ordered Hf0.5Zr0.5Mo2N3 [P312], +1% biaxial strain in the (0001) plane | r2SCAN+SOC | average DOS within approximately ±0.4 eV of the Fermi level 0.306 states/eV per atom
NbWCN [P3m1] | PBE | average DOS within approximately ±0.4 eV of the Fermi level 0.407 states/eV per atom